Simulation summary

[harmonic transition-state theory on rev-vdW-DF2] reaction MoF* → Mo* + F* on Mo(110) precovered with 10.7 F per nm², 1.12 nm² of surface per periodic cell (remark: this method missed its lab check on clean surfaces' barriers; the layer rearranges into a higher form than its reference, and a lower one may exist; the layer has a lower arrangement that the search missed; the saddle has no imaginary mode on a rigid slab): base-10 logarithm of the forward reaction rate constant in s⁻¹ at 200 °C = 6.8, base-10 logarithm of the forward reaction rate constant in s⁻¹ at 300 °C = 7.7, base-10 logarithm of the forward reaction rate constant in s⁻¹ at 400 °C = 8.3, lg(k_rev/s⁻¹) at 300 °C, site-normalised, unit coverages = 9.8
[harmonic transition-state theory on rev-vdW-DF2] *CH3CH2CHC → *CH3CHCHC + *H on the Al/Ir-terminated IrAl(110) facet (remark: this method missed its lab check on barriers): base-10 logarithm of the forward reaction rate constant in s⁻¹ at 200 °C = 7.3, base-10 logarithm of the forward reaction rate constant in s⁻¹ at 300 °C = 8.2, base-10 logarithm of the forward reaction rate constant in s⁻¹ at 400 °C = 8.9, lg(k_rev/s⁻¹) at 300 °C, site-normalised, unit coverages = 8.3
[harmonic transition-state theory on rev-vdW-DF2] CHNH(a) → CH(a) + NH(a) on the platinum (111) surface (remark: this method missed its lab check on barriers): base-10 logarithm of the forward reaction rate constant in s⁻¹ at 200 °C = -4.9, base-10 logarithm of the forward reaction rate constant in s⁻¹ at 300 °C = -1.8, base-10 logarithm of the forward reaction rate constant in s⁻¹ at 400 °C = 0.4, lg(k_rev/s⁻¹) at 300 °C, site-normalised, unit coverages = -4.6
[harmonic transition-state theory on rev-vdW-DF2] reaction Ni(Cp)* + H* → Ni* + CpH* on Ni(111) (remark: this method missed its lab check on barriers; a lower path, on which other bonds change too, may exist; only an estimate, as no saddle converged): log10 of the forward rate coefficient in s⁻¹ per surface site at 200 °C, for unit coverages of the reactants = -1.3, log10 of the forward rate coefficient in s⁻¹ per surface site at 300 °C, for unit coverages of the reactants = 1.1, log10 of the forward rate coefficient in s⁻¹ per surface site at 400 °C, for unit coverages of the reactants = 2.7, lg(k_rev/s⁻¹) at 300 °C, site-normalised, unit coverages = 9.0
[harmonic transition-state theory on optB88-vdW//rev-vdW-DF2] reaction Ir(acac)(CO)2* → Ir(acac)(CO)* + CO* on Si-terminated IrSi(011) (axes b < a < c), acac: acetylacetonate (remark: the same calculation in rev-vdW-DF2 missed its lab check on barriers; the saddle has no imaginary mode on a rigid slab): base-10 logarithm of the forward reaction rate constant in s⁻¹ at 200 °C = 9.6, base-10 logarithm of the forward reaction rate constant in s⁻¹ at 300 °C = 10.2, base-10 logarithm of the forward reaction rate constant in s⁻¹ at 400 °C = 10.7, lg(k_rev/s⁻¹) at 300 °C, site-normalised, unit coverages = 3.6, log10 γ at 300 °C, γ = reaction probability per gas-surface collision = 0.0
[harmonic transition-state theory on r2SCAN+rVV10//rev-vdW-DF2] ligand dissociation step Rh(acac)2* → Rh(acac)* + acac* over Rh(211), acac: acetylacetonate (remark: the same calculation in rev-vdW-DF2 missed its lab check on barriers; the slab's lower magnetic state isn't used): base-10 logarithm of the forward reaction rate constant in s⁻¹ at 200 °C = 8.3, base-10 logarithm of the forward reaction rate constant in s⁻¹ at 300 °C = 9.1, base-10 logarithm of the forward reaction rate constant in s⁻¹ at 400 °C = 9.7, lg(k_rev/s⁻¹) at 300 °C, site-normalised, unit coverages = 6.0
[harmonic transition-state theory on rev-vdW-DF2] surface reaction AlBrI* → AlI* + Br* on the Al-terminated γ-TiAl(110) surface (remark: this method missed its lab check on barriers): base-10 logarithm of the forward reaction rate constant in s⁻¹ at 200 °C = 9.3, base-10 logarithm of the forward reaction rate constant in s⁻¹ at 300 °C = 9.8, base-10 logarithm of the forward reaction rate constant in s⁻¹ at 400 °C = 10.2, lg(k_rev/s⁻¹) at 300 °C, site-normalised, unit coverages = 11.5
[harmonic transition-state theory on optB88-vdW//rev-vdW-DF2] splitting of chemisorbed AlH(CH3)I into adsorbed AlH(CH3) and an iodine adatom on Al-terminated Al3Ti(110) (remark: the same calculation in rev-vdW-DF2 missed its lab check on barriers): base-10 logarithm of the forward reaction rate constant in s⁻¹ at 200 °C = 11.2, base-10 logarithm of the forward reaction rate constant in s⁻¹ at 300 °C = 11.4, base-10 logarithm of the forward reaction rate constant in s⁻¹ at 400 °C = 11.5, lg(k_rev/s⁻¹) at 300 °C, site-normalised, unit coverages = 11.9, log10 γ at 300 °C, γ = reaction probability per gas-surface collision = 0.0